Within PBEsol ΔSCF on r2SCAN+rVV10 geometries, an O atom (in HMoO3; bonded to Mo; accepting an H bond from O) of the adsorbed product of the step O-MoO2Cl* + H2O → O-MoO2(OH)* + HCl (earlier: MoO2Cl2 binds at O-H and loses Cl as HCl) on amorphous InGaZnO₄ surface with OH at an areal density of 6.9 nm⁻² (adsorbed at a surface density of 0.86 × 10¹⁴ per cm²) (remark: its lab check passed, but had no case like this; one small patch, and a learned potential made the glass; the surface is metastable, as it has a lower form; the product may have lower forms) is found to have an O 1s core-electron binding energy (CEBE) from the adsorbate-free substrate's vacuum level on a scale anchored to one measured line of 536.03 eV and an O 1s CLS relative to the substrate component of 1.39 eV. The band of the rock of CH3 bonded to C (mixed with the C-C stretch of CH3 bonded to C; rock of CH3 bonded to N; the 2nd highest in wavenumber of 4 such; 5 modes per cell) at the reacting site after the step Hf(NEtMe)4 → Hf(NEtMe)3* + NEtMe* on clean Si(100)-p(2×2) with buckled dimers (supercell cross-section 1.2 nm²) was studied in DFT-PBEsol (remark: not checked against measurements; the product may have lower forms; rough, from few k-points), where its absolute IR intensity A per cell (E ∥ surface, both directions summed) equals 32 km/mol. A surface Ru atom (bonded to 6 Al and 4 Ru, and to O of the adsorbate; level with the adsorbate-free surface's top heavy atom) beside reacted NO (split into N (on Al and Ru) and O (on Al and Ru)) on bare RuAl(110) (coverage 1.00 per nm²) was studied in PBEsol ΔSCF on r2SCAN+rVV10 geometries (remark: its lab check passed, but had no case like this; other products may be lower), where its Ru 3d5/2 CLS relative to the substrate component equals 0.02 eV. defective WZ Zn₀.₆₇Mg₀.₃₃O with an uncompensated vacancy fraction of 2.08% on the O sublattice (zero pressure, one Zn₃₂Mg₁₆O₄₇ SQS, single-domain state) was studied in hybrid DFT (HSE06) (remark: not checked against measurements), where its piezoelectric coefficient e33 equals 1.25 C/m², its piezoelectric coefficient e31 equals -0.55 C/m², its piezoelectric coefficient e15 equals -0.38 C/m² and its e31,f equals -1.17 C/m². a free-standing (-101) film of 8 cation layers cut from monoclinic (P21/c) HfO2 (with 3 × (O replaced by 2 F) on each face per 35 Å² cell) was studied in r2SCAN+rVV10 (remark: not checked against measurements), where its surface stress component parallel to the 5.18 Å lattice vector (positive = tensile) equals -1.34 N/m, its τ⊥ (surface stress normal to the 5.18 Å cell edge, tension positive) equals -1.16 N/m and its magnitude of the surface shear stress along the 5.18 Å cell edge equals 0.01 N/m. a Si dangling bond (backed by two Si and one Ge) near the interface of HfO2/SiO2 on Si0.75Ge0.25(001) strained to Si (0.4 Å into the Si0.75Ge0.25 from interface 1, the upper (001) face of Si0.75Ge0.25 against SiO2, total charge +1, reaction: Si-H + H on an anion → bare Si + H2) was studied in DFT (r2SCAN) (remark: one path at one site in one model; the reactants have a lower arrangement; only H's modes are counted; the same calculation in HSE06 missed its lab check), where its zero-point energy of the transition state minus that of the reactant state, with hydrogen equals -0.161 eV, its change in forward barrier height due to zero-point energy, deuterated equals -0.114 eV, its ZPVE correction to the reverse reaction barrier with H equals 0.018 eV, its zero-point energy correction to the reverse barrier for deuterium equals 0.013 eV, its zero-point energy correction to the reaction energy, with hydrogen equals -0.179 eV and its zero-point energy contribution to ΔE of reaction, with deuterium equals -0.127 eV. Within a mean-field microkinetic model on optB88-vdW//rev-vdW-DF2 (worse than guessing on published processes), thermal atomic layer deposition of Ir on the (111) face of iridium by successive exposures to dicarbonyl(cyclopentadienyl)iridium(I), NH₃ and H₂ (doses: 10 Pa for 2 s then 100 Pa for 10 s then 100 Pa for 10 s, with 5 s purges) (remark: this model missed its lab check; the precursor already loosens a ligand as it lands; the model has no sink for the precursor's carbon, so any that stays limits growth; self-limited growth, with solid C favoured) is found to have a net growth per cycle (GPC) of Ir at 400 °C of 3.4 atoms/nm². an additional C atom in a-WSi₂ (in one cell, at the highest saddle of the easiest endless path, with nearby atoms W 1.95, W 1.97, W 2.24, W 2.38 Å away, without zero-point energy) was studied in PBEsol on rescaled r2SCAN geometries (remark: not checked against measurements; for H in metallic glasses such barriers are mostly above the measured ones; a learned potential made the glass), where its activation energy of permeation (per atom, from diamond) equals 2.37 eV and its activation barrier for diffusion equals 1.66 eV. oxygen vacancy near the Al₂O₃/Al₀.₂₅Ga₀.₇₅N(0001) interface (2.9 Å into amorphous Al₂O₃ from interface 2 (N face, (000-1), of Al₀.₂₅Ga₀.₇₅N), site bonded to 3 Al) was studied in DFT (r2SCAN) (remark: one site in one model; a metastable level in HSE06; includes a wider rearrangement of the stack; a lower structure may be missing; the same calculation in HSE06 missed its lab check), where its trap energy ET − EV for the +2/+1 transition, with respect to the Al₀.₂₅Ga₀.₇₅N valence band equals 1.60 eV. wurtzite AlN with Ti on 8.33% of the cation sites and C on 8.33% of the anion sites (stress-free, one quasi-random Al44Ti4C4N44 cell) was studied in hybrid DFT (HSE06), where its open-circuit longitudinal sound velocity along the c axis equals 10.41 km/s. Within DFT (r2SCAN), a Zn atom (bonded to 4 O; 3.73 Å from the defect) at interstitial H (charge +1; as a hydroxyl; nearest metals Zn at 2.4 Å, In at 2.6 Å, In at 2.6 Å, Ga at 2.9 Å and Ga at 3.0 Å) in amorphous In-Ga-Zn oxide (In:Ga:Zn = 1:2:1) (remark: not checked against measurements; a learned potential made the glass; without the cell's charged background, about 0.2 eV higher per unit of positive charge; with the core hole its sign may differ) is found to have an initial-state Zn 1s core-level shift (CLS) from the mean Zn binding energy in the defect-free film of -0.50 eV and an initial-state Zn 1s core-level binding energy shift relative to the same atom in the defect-free structure of -0.08 eV. The reaction AsH3(g) → AsH2* + H* (dissociative adsorption) at the two atoms of one dimer (bare Ge and bare Ge) on clean Si(001)-2×1, with its top layer of Ge (2.36 nm² cell) was studied in transition-state theory on HSE06-D3(BJ)//r2SCAN+rVV10 (remark: r2SCAN+rVV10 missed its lab check on barriers), where its log10 of the number of barrier crossings per second per free site from the gas at 1 Torr, 400 °C equals 3.5, its log10 of the number of barrier crossings per second per free site from the gas at 1 Torr, 600 °C equals 3.3, its log10 of the number of barrier crossings per second per free site from the gas at 1 Torr, 800 °C equals 3.2, its log10 of the number of barrier crossings per second per free site from the gas at 1 Torr, 1000 °C equals 3.2, its log10 k (s⁻¹) for barrier crossing from the adsorbed state, 400 °C equals 6.6 and its log10 k (s⁻¹) for barrier crossing from the adsorbed state, 600 °C equals 8.0. Within rev-vdW-DF2//r2SCAN+rVV10, CO2 adsorbed on α-cristobalite SiO2(101) with 2.4 OSiMe3 and 2.4 OH per nm² (coverage 0.61 per nm², reacted: C2H3O2 (with CH3 from the surface, on Si)) (remark: not checked against measurements; one of several forms of this termination; other products may be lower) is found to have a reactive chemisorption energy, gas-phase reference (negative = exothermic) of -1.04 eV. Within optB86b-vdW on r2SCAN geometries, Co on Ni's site in NiAl [Pm-3m] is found to have a μ(Co) of 0.0 μB. Within r2SCAN+rVV10, F/Cu(111) with 13.7 F atoms nm⁻² adsorbed on the originally clean surface (0.66 nm^2 surface supercell) (remark: a rebuilt layer, which a real surface needn't reach; this method missed its lab check on level shifts) is found to have a work function Φ of 6.08 eV and a ΔWF vs. unmodified surface of 1.14 eV. the dissociation of MgH₂⁻ into MgH and H⁻ in the gas phase was studied in ωB97M-V//ωB97X-D3(BJ) (remark: not checked against measurements; the ion is at best metastable), where its dissociation energy at 0 K equals 2.27 eV. interstitial N at the coincidence interface of NiAl(110) with Si-terminated 3C-SiC(111) (1 solute per 1.16 nm², 10:14 surface unit cell match, twist angle 10.9°, SiC strain 1.4% and -0.6%) was studied in RPBE (remark: the same calculation in r2SCAN missed its lab check; an idealized interface, with no sites tried inside the SiC; includes a transfer of charge that parted faces wouldn't have), where its Rice-Wang strengthening energy per solute atom (positive = strengthening, negative = embrittling), solute remaining on the SiC surface equals -0.08 eV. Within vdW-DF2, GaMe3 adsorbed on Ru(0001), with a quarter layer of O in hcp hollows (2×2) (coverage 0.99 per nm², reacted: split into GaCH3 (on Ru) and 2 × CH3 (on Ru), 2 Ga-C bonds opened) (remark: not checked against measurements; other products may be lower) is found to have a reactive chemisorption energy, gas-phase reference (negative = exothermic) of -1.37 eV. Within PBE0-D3(BJ)/SMD//B3LYP-D4, In–P bond cleavage in InCl₂(H₂O)-PH₂ (a cluster model of InP) by H₃PO₄ in aqueous solution (with 3 extra explicit water molecules and 1 M etchant, route where the new group first attaches to the metal) (remark: this method missed its lab check; includes the metal's uptake of water; the metal may hold too few waters) is found to have a ΔG of the reactant complex vs. separated reactants (25 °C) of 9.9 kJ/mol, a free energy of the In–O bond-forming transition state TS1 relative to the isolated reactants at 25 °C of 27.9 kJ/mol, a relative Gibbs energy of intermediate 1 (bond intact, new group other than H2O on the metal center, 25 °C, separated reactants = 0) of -14.6 kJ/mol, a ΔG‡ of TS2 (2 H transfers) measured from the separated reactants at 25 °C of 36.1 kJ/mol, a G(INT2) − G(separated reactants) at 25 °C (bond intact, new non-aqua ligand on the metal) of -0.7 kJ/mol and a ΔG‡ for In-P bond cleavage via TS3 measured from the separated reactants at 25 °C of 24.9 kJ/mol. Within DFT (r2SCAN), an In atom (bonded to 7 O; 3.68 Å from the defect) at an O vacancy holding one H (charge -1; as H on metal; the missing O was bonded to 2 In and 2 Zn; nearest metals Ga at 1.6 Å, In at 1.6 Å, Zn at 2.1 Å, Ga at 3.2 Å and Zn at 3.4 Å) in amorphous In-Ga-Zn-O (In:Ga:Zn = 3:1:1) (remark: such values missed their lab check, which had only other elements; a learned potential made the glass; it may ionize in a larger cell; metals trap two of the electrons, and in HSE06 such forms are almost never as stable as charge +1; the sign means little, as η is near 1) is found to have a nuclear quadrupole interaction constant C_Q(¹¹⁵In) of -184 MHz and a quadrupolar asymmetry parameter ηQ of 0.99. the gas-phase reaction Co(MeCp)(C4H6) → Co(C4H6) + MeCp (C4H6: butadiene) was studied in PBE0-D3(BJ) (remark: not checked against measurements; a ground state's spin is unsure), where its bond-breaking enthalpy at 298 K equals 355.9 kJ/mol and its ΔS of reaction at T = 298 K and p = 1 bar equals 226 J/(mol K). Within r2SCAN with HSE06 band edges + a hydrogenic model with r2SCAN's band mass, Cd on the Ga site in CuAu-ordered Ga₀.₅Al₀.₅As [P-4m2, #115] (ordered alloy) (remark: this method missed its lab check) is found to have a (0/−) charge transition level above the VBM of 0.04 eV and a (0/−) charge transition level below the CBM of 1.81 eV. Within TASK on r2SCAN geometries, bulk Ge (Fd-3m) containing N_Ge defects at a site fraction of 0.463% (2.0×10²⁰ cm⁻³) (neutral dopants arranged periodically, fixed undoped r2SCAN cell, without spin-orbit interaction, Ec evaluated at L) (remark: not checked against measurements) is found to have a dopant-induced shift of the lowest CBM sublevel of -0.608 eV, a spectral weight of the lowest CBM-derived level of 8 %, a dopant-induced shift of the second-lowest CBM sublevel of -0.019 eV, a fraction of conduction-band-edge spectral weight in the second lowest of the split levels of 73 %, a shift of the third-lowest component of the split CBM relative to the undoped CBM of 0.202 eV and a spectral weight of the third-lowest level into which the conduction band edge splits of 16 %. The reaction SiH4(g) + H* → SiH3* + H2(g) (exchange with a surface group; the molecule's H atom bonds to the surface group's H atom, and the rest of the molecule stays on the surface) at a surface N adatom on H-covered AlN(0001)-2×2 with N adatoms (1.00 nm² cell) was studied in HSE06-D3(BJ)//r2SCAN+rVV10 (remark: not checked against measurements), where its barrier height referenced to the adsorbed state equals 2.66 eV, its ΔE‡ measured from the infinitely separated reactants equals 2.31 eV and its max(Ej − Ei) over all states i and later states j of the reaction path, including the desorbed state equals 2.69 eV.